Simulation summary

[r2SCAN+rVV10] CaTi2O4 (space group Cmcm), P substituting for O (next to 2 Ca and 3 Ti), 1 in 24: density of states within about 0.4 eV of the Fermi energy = 0.413 states/eV per atom
[HSE] Sc5S6 (space group C2/m), In substituting for Sc (site 3 of 3), 1 in 15: substitutional energy = 4.35 eV
[r2SCAN+SOC] GaAl3PSb3 (space group R3m), neutral Ga vacancy, 32-atom cell: density of states within about 0.4 eV of the Fermi energy = 0.268 states/eV per atom
[GGA-PBEsol] rhombohedral Pd3Ni4 (space group R3m), (11-20) surface plane, 6.6 Å thick layer: surface formation energy = 2.08 J m-2
[r²SCAN] orthorhombic Co2PtCu2 (space group Immm), (110) surface plane, 6.3 Å thick layer: electron work function = 5.05 eV
[vdW-DF] cubic IrCoCuAl (space group F-43m), (110) surface plane, 6.2 Å thick layer: density of states within about 0.2 eV of the Fermi energy = 1.081 states/eV per atom, spin polarization ratio near the Fermi energy = -62.19 %, largest on-site spin moment = 1.458 μ_B
[N12-SX] MgCd2Se3 (space group P-3m1), (11-20) surface, 7.9 Å film: E_vac − E_VBM = 5.42 eV
[r²SCAN] monoclinic In2BiSe3S (space group C2/m): cell volume per atom = 28.6 Å^3/atom
[r2SCAN+D4] monoclinic In4Ga2Te3Se3 (space group Cm), As_Te center (next to 2 Ga and 1 In), 1 in every 9 substituted: substitutional energy = 1.04 eV
[Stillinger-Weber (force field)] monoclinic Cd2Hg2ZnSe5 (space group Cm): Voigt–Reuss–Hill shear modulus = 25.25 GPa, Hill Young's modulus EH = 65.72 GPa, highest phonon frequency at q = 0 for the cell used in the calculation = 302.7 1/cm, Hill-averaged Poisson ratio = 0.302, polycrystalline longitudinal elastic wave velocity vl = 3.634 km s⁻¹, polycrystalline shear wave velocity = 1.937 km s⁻¹
[HSE] rhombohedral MgNi4P2 (space group R-3m), (11-20) surface plane, 5.6 Å thick layer: density of states within about 0.2 eV of the Fermi energy = 0.345 states/eV per atom
[mBEEF] tetragonal TaCo4Al5 (space group P4/mmm): density of states within about 0.2 eV of the Fermi energy = 0.468 states/eV per atom
[r²SCAN] tetragonal AuCu2In (space group I-4m2): unit-cell parameter a = 3.892 Å, c lattice constant = 8.119 Å
[LDA] cubic LiCu3ZrSe4 (space group P-43m) (remark: doubtful: it includes the strain energy of another functional's geometry): E_form = -0.68 eV atom⁻¹
[HSE] hexagonal BaNiO3 (space group P63mc), Ag_Ni center, 1 in every 6 substituted (remark: doubtful): theoretical max. energy gap near EF = 0.938 eV
[GGA-PBEsol] tetragonal FePd9Ag2 (space group P4/mmm), Vac_Pd^{0} center (site 2 of 4), 24-atom simulation cell: density of states within about 0.4 eV of the Fermi energy = 0.939 states/eV per atom, spin polarization ratio near the Fermi energy = -19.68 %, total spin moment ms of the cell = 9.489 μ_B, largest on-site spin moment = 3.336 μ_B